Calculated properties

HSE06 on r2SCAN+rVV10 geometries run on antipolar orthorhombic (Pbca) ZrO2 with Y on 6.25% of the cation sites and compensating vacancies on 1.56% of the O sites, clamped to the polar phase's (111) plane at +3% biaxial strain, in its own lowest orientation, one quasi-random Zr30Y2O63 cell (remark: not checked against measurements) finished: total energy minus that of the monoclinic film = 50.9 meV per formula unit
DFT (r2SCAN) run on an O vacancy with added NH near the interface of Si4O5N2 on Si(001), 0.3 Å into the amorphous Si4O5N2 from interface 1 (remark: one site in one model; not checked against measurements) finished: passivation reaction energy (negative if exothermic) exchanging atoms with N2 molecules and H2 molecules (Fermi level at mid-gap of Si) = -2.19 eV, passivation reaction energy (negative if exothermic) from NH3, releasing H2 (Fermi level at mid-gap of Si) = -1.20 eV
rev-vdW-DF2 run on reaction 3 Ir(acac)3(g) + 5 SiH3N(CH3)2(g) → Ir3Si5(s) + 9 CH3CHCH2(g) + 9 CH2CO(g) + 1/4 C2H4(g) + 9/2 CO2(g) + 5 HCN(g) + 15 H2(g), acac: acetylacetonate (remark: this method missed its lab check, putting depositions too far uphill) finished: reaction energy (electronic) = 20.05 eV, Gibbs reaction energy at 200 °C, all gases at 1 bar each = -8.77 eV, Gibbs reaction energy at 300 °C, all gases at 1 bar each = -13.94 eV, Gibbs reaction energy at 400 °C, all gases at 1 bar each = -19.10 eV
CCSD(T)//ωB97X-D3(BJ) run on Cl atom loss from gaseous GaClI to form GaI (remark: not checked against measurements) finished: D_0 = 2.14 eV
PBEsol on r2SCAN+rVV10 geometries run on SrTiO3 (perovskite, 8 f.u.) with Ga-for-Ti substitution (×2) and O vacancy (×1), lowest arrangement found, stress-free, space group Pmm2, pseudocubic axes a ≤ b ≤ c (remark: not checked against measurements; its symmetry isn't settled) finished: average Born effective charge of Sr along the a axis = 2.49 e, mean Born charge of strontium in the b direction = 2.49 e, mean Born effective charge Z*cc of Sr = 2.60 e, average Born effective charge of Ti along the a axis = 6.76 e, mean Born charge of titanium in the b direction = 6.76 e, mean Born effective charge Z*cc of Ti = 7.19 e
DFT (r2SCAN) run on an extra Zn atom in amorphous W2N, relaxed from the largest voids, mean over sites (remark: a learned potential made the glass) finished: electrons lost by Zn at the lowest-barrier hop's transition state (Bader analysis) = 0.52 e, volume of the Bader basin of Zn at the easiest hop's saddle = 11.5 Å³, atomic magnetic moment of Zn at the saddle of the minimum-barrier hop = 0.0 Bohr magnetons, distance between Zn and the closest neighboring atom at the saddle point of the lowest-barrier jump = 2.02 Å
hybrid DFT (HSE06) run on θ-Al2O3 (space group C2/m), vacancy of Al next to a vacancy of O, in its lowest form at each charge (remark: not checked against measurements) finished: charge-state +1 relaxation volume, Fermi level pinned to the valence band edge = -0.9 Å³, relaxation volume at charge +1, Fermi level at the bottom of the conduction band = 6.4 Å³
DFT (PBEsol) run on wurtzite Al0.67Sc0.33N with 16.7% La on the cation sublattice, (0001) film at +1% biaxial strain, one quasi-random Al24Sc16La8N48 cell, lowest unconstrained path found for polarization reversal in 48 formula units (remark: not checked against measurements) finished: energy barrier for polarization reversal = 28.3 meV per formula unit